Calculated properties

At the harmonic transition-state theory on RPBE//rev-vdW-DF2 level, the elementary step RuCl2(CO)3* → RuCl(CO)3* + Cl* at the Al/Ru-terminated (110) surface of RuAl (remark: the barrier may be too low, as DFT didn't follow the whole path; it probably has a faster way to split) shows a log10 kf(200 °C) in s⁻¹ of 10.8, a log10 kf(300 °C) in s⁻¹ of 11.0, a log10 kf(400 °C) in s⁻¹ of 11.1, a lg(k_rev/s⁻¹) at 300 °C, site-normalised, unit coverages of 7.3 and a log10 of the fraction of gas-phase collisions with the surface that lead to reaction at 300 °C of 0.0.
At the harmonic transition-state theory on r2SCAN+rVV10//rev-vdW-DF2 level, the reaction cyclo[CCCHCHCH]* → CHCHCCCH* on Co/Si-terminated CoSi2(110) (remark: the same calculation in rev-vdW-DF2 missed its lab check on barriers; the surface itself rearranges; the barrier may be far too high, as the path may not begin at the reactant's lowest pose) shows a log10 kf(200 °C) in s⁻¹ of -4.6, a log10 kf(300 °C) in s⁻¹ of -1.4, a log10 kf(400 °C) in s⁻¹ of 0.9 and a base-10 logarithm of the reverse reaction rate constant in s⁻¹ at 300 °C of 3.4.
According to harmonic transition-state theory on RPBE//rev-vdW-DF2, the reaction CH3OH* → CH3O* + H* on Rh(111) precovered with 2.5 Me-amd per nm² (1.57 nm² cell, Me-amd: N,N'-dimethylacetamidinate) has a log10 kf(200 °C) in s⁻¹ of 0.7, a log10 kf(300 °C) in s⁻¹ of 2.6, a log10 kf(400 °C) in s⁻¹ of 3.9 and a lg(k_rev/s⁻¹) at 300 °C, site-normalised, unit coverages of 6.7.
At the harmonic transition-state theory on optB88-vdW//rev-vdW-DF2 level, the reaction Mo(PhMe)2* + O* → Mo(PhMe)* + cyclo[C(CH3)(O)CHCHCHCHCH]* on Mo(110) precovered with 9.1 O per nm² (1.75 nm² cell) (remark: the same calculation in rev-vdW-DF2 missed its lab check on clean surfaces' barriers; includes a transfer of charge that depends on the cell, and is probably overstated; the path may rise further; only an estimate, as no saddle converged; may be too fast, as any rise to the separated fragments isn't counted) shows a log10 of the site-normalized forward rate constant in s⁻¹ at unit coverages, 200 °C of -12.8, a log10 of the site-normalized forward rate constant in s⁻¹ at unit coverages, 300 °C of -8.5 and a log10 of the site-normalized forward rate constant in s⁻¹ at unit coverages, 400 °C of -5.4.
At the harmonic transition-state theory on RPBE//rev-vdW-DF2 level, the reaction Ir(EtCp)(chd)* → Ir(cyclo[CH2CHCHCHCHCH])(EtCp)* + H* on Ir(111) precovered with 5.0 O per nm² (1.61 nm² cell, chd: 1,3-cyclohexadiene) (remark: an adsorbed state may be short-lived; may be too fast, as any rise to the separated fragments isn't counted; the reactant is unbound in this method, so this means little) shows a log10 kf(200 °C) in s⁻¹ of 9.2, a log10 kf(300 °C) in s⁻¹ of 9.8 and a log10 kf(400 °C) in s⁻¹ of 10.2.
According to harmonic transition-state theory on r2SCAN+rVV10//rev-vdW-DF2, the reaction N2H4* + Cl* → NH2NH* + HCl* on Ru(0001) precovered with 5.9 Cl per nm² (lateral cell area: 1.02 nm²) (remark: the same calculation in rev-vdW-DF2 missed its lab check on clean surfaces' barriers) has a log10 of the site-normalized forward rate constant in s⁻¹ at unit coverages, 200 °C of -5.7, a log10 of the site-normalized forward rate constant in s⁻¹ at unit coverages, 300 °C of -2.4, a log10 of the site-normalized forward rate constant in s⁻¹ at unit coverages, 400 °C of 0.0 and a lg(k_rev/s⁻¹) at 300 °C, site-normalised, unit coverages of 5.8.
At the harmonic transition-state theory on optB88-vdW//rev-vdW-DF2 level, dissociation of adsorbed cyclo[C(O)CCH2CH2CHCCH2CH2] into cyclo[C(O)CCHCH2CHCCH2CH2]* and H* on Pt(111) (remark: the same calculation in rev-vdW-DF2 missed its lab check on barriers) shows a log10 kf(200 °C) in s⁻¹ of 8.1, a log10 kf(300 °C) in s⁻¹ of 9.0, a log10 kf(400 °C) in s⁻¹ of 9.6 and a lg(k_rev/s⁻¹) at 300 °C, site-normalised, unit coverages of 4.4.
According to harmonic transition-state theory on optB88-vdW//rev-vdW-DF2, the elementary step Hf(NH)Cl2* → HfNCl2* + H* at the Hf/N-terminated (100) surface of HfN (remark: the same calculation in rev-vdW-DF2 missed its lab check on barriers; the barrier may be too low, as DFT didn't follow the whole path) has a log10 kf(200 °C) in s⁻¹ of 3.4, a log10 kf(300 °C) in s⁻¹ of 5.0, a log10 kf(400 °C) in s⁻¹ of 6.1 and a lg(k_rev/s⁻¹) at 300 °C, site-normalised, unit coverages of 3.3.
According to harmonic transition-state theory on RPBE//rev-vdW-DF2, splitting of chemisorbed CH3CHCH2 into adsorbed CH3CCH2 and a hydrogen adatom on Al-terminated NiAl(100) has a log10 kf(200 °C) in s⁻¹ of 1.6, a log10 kf(300 °C) in s⁻¹ of 3.6, a log10 kf(400 °C) in s⁻¹ of 5.1, a lg(k_rev/s⁻¹) at 300 °C, site-normalised, unit coverages of 4.3 and a log10 of the fraction of gas-phase collisions with the surface that lead to reaction at 300 °C of -5.4.
According to harmonic transition-state theory on optB88-vdW//rev-vdW-DF2, the reaction CH3F* → CH3* + F* on Ni/Si-terminated NiSi(010) (axes b < a < c) (remark: the same calculation in rev-vdW-DF2 missed its lab check on barriers; a structure isn't fully relaxed) has a log10 kf(200 °C) in s⁻¹ of 7.7, a log10 kf(300 °C) in s⁻¹ of 8.5, a log10 kf(400 °C) in s⁻¹ of 9.1, a lg(k_rev/s⁻¹) at 300 °C, site-normalised, unit coverages of -13.6 and a log10 of the fraction of gas-phase collisions with the surface that lead to reaction at 300 °C of -3.6.
At the harmonic transition-state theory on rev-vdW-DF2 level, the elementary step MoO2Br2* → MoO2Br* + Br* on Mo3Si(110) (Si termination) with CH3 pre-adsorbed at 7.4 per nm² (lateral cell area: 1.35 nm²) (remark: this method missed its lab check on clean surfaces' barriers; the surface itself rearranges; the layer rearranges into a higher form than its reference, and a lower one may exist; the layer has a lower arrangement that the search missed; may be too fast, as any rise to the separated fragments isn't counted) shows a log10 kf(200 °C) in s⁻¹ of 5.7, a log10 kf(300 °C) in s⁻¹ of 6.9 and a log10 kf(400 °C) in s⁻¹ of 7.7.
At the harmonic transition-state theory on RPBE//rev-vdW-DF2 level, the reaction Al(dmap)(CH3)* → Al(dmap)* + CH3* on Al/Cu-terminated θ-CuAl2(101) (dmap: 1-dimethylamino-2-propoxide) shows a log10 kf(200 °C) in s⁻¹ of 0.3, a log10 kf(300 °C) in s⁻¹ of 2.3, a log10 kf(400 °C) in s⁻¹ of 3.8 and a lg(k_rev/s⁻¹) at 300 °C, site-normalised, unit coverages of 3.5.